1. wurtzite gallium nitride in P6_3mc, N_i–B_Ga, charge +1, Cs symmetry, local vibrational mode: the 7th highest of 8, shared by the defect's B and N, in a phonon gap: DFT (r2SCAN) (remark: its lab check passed, but had no case like this) harmonic ¹⁴N → ¹⁵N isotope shift for the defect N atom -6.3 cm^-1, ¹¹B→¹⁰B isotope shift of the harmonic frequency for the defect's B atom 2.3 cm^-1, harmonic ¹⁴N → ¹⁵N isotope shift for an N atom 1.65 Å from the defect B atom -1.7 cm^-1